First-principles data

At the r2SCAN level, C on O's site next to a vacancy of O in monoclinic ZrO2 (P21/c) (in its lowest form at each charge) (remark: not checked against measurements) shows a relaxation volume (charge 0) of 6.0 Å³, a slope of the formation energy with tensile biaxial strain in the (001) plane (charge 0) of -44 meV/% and a slope of the formation energy with tensile strain under uniaxial stress along [100] (charge 0) of -44 meV/%.
According to r2SCAN, the yttrium-vacancy pair (Y_{La}–V_{La}) in hexagonal lanthanum oxide (P-3m1) (lowest-energy state along the hop path) (remark: a rival form or path lies close; an unsure charge correction; not checked against measurements) has a relaxation volume (charge -3, Fermi level at the valence band top) of 2.4 Å³ and a relaxation volume (charge -3, Fermi level at the conduction band bottom) of 1.5 Å³.